Simulation summary

Compound; Space group; Case; Functional; Remark; Result
AlSb:Be (F-43m, N_Be = 2.7×10²⁰ cm⁻³, 1.56% of Al sites); -; periodic array of neutral dopants, at the undoped r2SCAN+rVV10 lattice, no spin-orbit coupling; TASK on r2SCAN geometries; the same calculation in HSE06 missed its lab check; computed change in the band gap on doping (between the host-like band edges) -0.021 eV
a-InGaZnO (In:Ga:Zn = 1:2:1); -; "O atom (bonded to 1 In, 1 Ga and 1 Zn; 2.54 Å from the defect) at interstitial H (charge -1; as H on metal; nearest metals Zn at 1.6 Å, Ga at 1.9 Å, Ga at 3.0 Å, Ga at 3.1 Å and Ga at 3.2 Å)"; r²SCAN; "not checked against measurements; a learned potential made the glass; usually not the lowest form at this charge; without the cell's charged background, about 0.2 eV higher per unit of positive charge; with the core hole its sign may differ"; "initial-state O 1s binding-energy shift (relative to its element's mean in the defect-free film) -0.50 eV; initial-state O 1s binding-energy shift (relative to the same atom without the defect) -0.39 eV"
bare tetragonal W2N(001), of the β-Mo2N type; -; "etch step *W + *NH2 + HF(g) → *W-F + NH3(g) (HF turning NH2 into NH3; once the site has reacted with 2 HF), 1.46 nm² cell"; RPBE//r2SCAN+rVV10; "not checked against measurements; its electronic state is in doubt; the surface is metastable, as it has a lower form"; "activation barrier (from the adsorbed state) 0.59 eV; transition-state energy (relative to the separated reactants) 0.34 eV; reverse barrier (from the adsorbed products) 1.39 eV"
adsorbed CoCl₂ on CoSi(100) (mixed Co/Si termination, CH₃ precoverage 6.8 nm⁻²); -; 1.17 nm² cell; r2SCAN+rVV10//rev-vdW-DF2; "the same calculation in rev-vdW-DF2 missed its lab check on clean surfaces; the layer rearranges into a higher form than its reference, and a lower one may exist; the slab's lower magnetic state isn't used"; "adsorption energy (negative if bound) -1.99 eV; change in adsorption energy from the clean surface (positive if weaker) 1.45 eV"
bare (0001)-oriented Ru; -; band of the antisymmetric Ru-O stretch of O bonded to three Ru (3 modes per cell) at the reacting site after the step RuO4 → RuO3* + O*, 1.0 nm² cell; GGA-PBEsol; "such values missed their lab check in r2SCAN+rVV10; the product may have lower forms"; harmonic wavenumber (intensity-weighted mean) 424 cm-1
polar Pca2₁ ZrO₂ with cation-site fractions of 6.25% Al and 3.12% W; -; stress-free, one quasi-random Zr29Al2WO64 cell, uniform polarization reversal with oxygen crossing the cation planes, through Pbcm; r2SCAN+rVV10; -; "mean travel of the anions relative to the cations 0.832 Å; effective charge of an anion over its travel -2.03 e"
solid Y(hmds)(C10H9)2 (C10H9 has SMILES Cc1cc2cccc[c-]2c1); -; molecular crystal, space group P21/c, 4 formula units per primitive cell, hypothetical packing copied from the Gd analogue; r2SCAN-D4//rev-vdW-DF2; the same calculation in rev-vdW-DF2 missed its lab check on differences between like compounds; "static sublimation energy (no vibrations) 131.2 kJ/mol; sublimation enthalpy at 298 K (estimated as the static energy minus 2RT) 126.2 kJ/mol; D4 dispersion part of the static sublimation energy 96.9 kJ/mol"
gas-phase dissociative ionization e⁻ + IrCp(vtms)(CO) → IrCp(CO) + SiMe3(vinyl)⁺ + 2 e⁻; -; vtms: vinyltrimethylsilane; r2SCAN-D4//ωB97X-D3(BJ); "not checked against measurements; a ground state's spin is unsure"; thermochemical threshold energy at 0 K 11.46 eV
non-crystalline In-Ga oxide of metal composition In:Ga = 1:2; -; In atom (bonded to 6 O at 2.11 to 2.35 Å), defect-free, quenched sample 7; HSE06 on r2SCAN geometries; "such values missed their lab check, which had only other elements; a learned potential made the glass"; quadrupole coupling C_Q of ¹¹⁵In 171 MHz
a Ge dangling bond (backed by two Si and one Ge) near the interface of SiO2 on relaxed Si0.25Ge0.75(001); -; 0.9 Å into the Si0.25Ge0.75 from interface 1, total charge 0, reaction: Ge-H + H2O → Ge-OH + H2; RPBE; "one path at one site in one model; an end point may not be fully relaxed; the reactants have a lower arrangement; not checked against measurements"; energy of the initial state relative to the neutral passivated site alone and H2O in the gas 0.37 eV
zinc-blende ZnS; F-43m; P on S's site, net spin 0 μB at charge +1 and 1 μB at charge 0; HSE; -; "transition level above valence band (+1/0) 0.52 eV; transition level below conduction band (+1/0) 2.85 eV"
Pd atom dissolved interstitially in amorphous Hf₄₁Si₁₁N₄₈; -; relaxed from the largest voids, mean over sites; r²SCAN; a learned potential made the glass; "Bader charge of Pd (at the easiest hop's saddle) -0.73 e; Bader volume of Pd (at the easiest hop's saddle) 22.6 Å³; magnetic moment of Pd (at the easiest hop's saddle) 0 μB; distance from Pd to its nearest atom (at the easiest hop's saddle) 2.27 Å"